Crystal & Symmetry & System & Functional & Remark & Result \\
\hline
clean cation-polar (A) InP(111)-2×2 surface & - & reaction CCl4(g) → CCl3* + Cl* (dissociative adsorption; CCl3 goes to the P atom and Cl to the In atom) at two bonded surface atoms (bare In and bare P), 1.80 nm² cell & transition-state theory on RPBE//r2SCAN+rVV10 & r2SCAN+rVV10 missed its lab check on barriers & log10(rate/s⁻¹) per free site from the gas at 1 Torr, 400 °C -2.4; log10(rate/s⁻¹) per free site from the gas at 1 Torr, 550 °C -1.4; log10(rate/s⁻¹) per free site from the gas at 1 Torr, 700 °C -0.7 \\
a Ge dangling bond (backed by two Si and one Ge) near the interface of SiO2 on relaxed Si0.75Ge0.25(001) & - & 1.4 Å into the Si0.75Ge0.25 from interface 1, total charge +1, reaction: Ge-H + H in a bond of the channel → bare Ge + H2 & HSE06 & one path at one site in one model; the reactants have a lower arrangement; this method missed its lab check & energy barrier from the initial state to the transition state 0.77 eV; energy of reaction (final minus initial state) -0.05 eV \\
monoclinic ZrO$_2$ & - & gallium substituting for zirconium neighboring gallium substituting for zirconium ($\mathrm{Ga_{Zr}}$–$\mathrm{Ga_{Zr}}$), charge -1, spin 1/2, about C1 symmetry, nucleus: Ga with 6 O at 1.93 to 2.07 Å, part of the defect, 1.98 Å from the atom with the most spin & DD-PBE0 on HSE06 geometries & this charge is never the stable one & ⁶⁹Ga quadrupolar coupling constant C$_Q$ 15.5 MHz; Voronoi atomic spin population ρ -0.008 electrons \\
fluorinated bixbyite In$_2$O$_3$(111) with 3.4 F/nm² & - & ligand transfer F* + AlH(CH3)2 → H* + AlF(CH3)2, which hands H to a top In atom (originally bonded to 3 O and 3 F), 1.78 nm² cell & HSE06-D3(BJ)//r2SCAN+rVV10 & not checked against measurements & reaction energy from the separated reactants to the separated products -0.39 eV; reaction energy with products still adsorbed, relative to the separated reactants -1.87 eV; energy of the desorbed gaseous product relative to its adsorbed state 1.48 eV \\
Mo & Im-3m & ordered alloy with P on 1 of 16 Mo sites, neutral Mo15P cell of symmetry Pm-3m, in tension along [100], other stresses relaxed & r2SCAN & - & volumetric strain at a tensile strain of 1% 0.4 %; volumetric strain at a tensile strain of 2.5% 1.0 %; volumetric strain at a tensile strain of 5% 2.0 %; volumetric strain at a tensile strain of 7.5% 2.9 %; volumetric strain at a tensile strain of 10% 3.8 %; volumetric strain at a tensile strain of 12.5% 4.3 % \\
diamond cubic Si & Fd-3m & N on Si's site next to interstitial Ni, net spin 0 μB at charge +1 and 1 μB at charge 0, in a metastable form at charge 0 & DD-r2SCAN & such barriers missed their lab check, and real ones can be far lower & hole capture barrier from Marcus theory (initial charge state 0) 0.02 eV \\
reaction cyclo[C(CH3)N(CH3)SiHN(CH3)]* → SiHN(C(CH3)(NCH3))(CH3)* on Ni/Si-terminated NiSi(010) (axes b < a < c) & - & - & optB88-vdW//rev-vdW-DF2 & not checked against measurements & energy of reaction with all species adsorbed separately -0.12 eV \\
Al1 C1 V2 & P6$_3$/mmc & vacancy-mediated scandium diffusion, on Al's site, paired with a vacancy of Al & RPBE on r2SCAN geometries & not checked against measurements; an upper bound; activation energies built on it missed their lab check & activation energy for migration within the (001) plane 0.83 eV; E$_{saddle}$,max (solute hops) − E$_{min}$ (solute–vacancy pair) 0.70 eV \\
Ag in place of one Si atom 0.7 Å below the Si/Ti-terminated TiSi(210) surface & - & axes b < c < a & rev-vdW-DF2 & - & perpendicular height of silver measured from the outermost atoms of the clean surface -0.59 angstrom; off-site displacement of Ag 0.09 angstrom; minimum Ag–Si interatomic distance 2.46 angstrom; minimum Ag–Ti interatomic distance 2.58 angstrom; atoms-in-molecules (AIM) charge of silver -1.12 e; maximum relaxation distance of any host atom 0.11 angstrom \\
near-interfacial O_i defect in an a-HfO$_2$/a-SiO$_2$ stack & - & 1.3 Å into the amorphous HfO2 from interface 1, bonded to 3 Hf at charge +1, bonded to 1 Hf + 1 Si at charge -2 & r2SCAN & one site in one model; includes a wider rearrangement of the stack; the defect moves or rebonds away from this site; not converged with the cell's size; its depth differs with its charge; the same calculation in HSE06 missed its lab check & effective correlation energy U for defect charge q = -1 -0.80 eV \\
amorphous phase of InGaZnO$_4$ (270 K/ps quench) & - & O atom (neighbours Ga at 1.89 Å (which has 4 O), Ga at 1.91 Å (4 O), Ga at 1.98 Å (4 O); 1.68 Å from the defect) at an O vacancy (charge +2; the missing O was bonded to 1 In and 2 Ga; nearest metals Ga at 1.6 Å, Ga at 2.1 Å, In at 2.3 Å, In at 3.3 Å and Zn at 3.6 Å), 1 eV broadening, energy scale calibrated to ZnO's measured peak & r2SCAN with a full core hole & such values missed their lab check; a learned potential made the glass; includes a lasting rearrangement of the glass & oxygen K-edge XAS onset (0.25 Mb cross-section threshold) 532.40 eV; O K-edge XAS centroid (528–548 eV) 538.35 eV; O K-edge XAS peak position (1st of 2 peaks) 535.1 eV; E$_{peak}$ (O K-edge XAS, 2nd of 2 peaks) 542.6 eV \\
grain-boundary Zr in fcc Al, S11 (113)[1-10] symmetric tilt boundary & - & one solute atom per 0.93 nm² & r2SCAN & not checked against measurements; may depend on the cell's size & surface segregation energy from a substitutional site in bulk Al, solute left at its as-cleaved site (negative if bound) 0.80 eV \\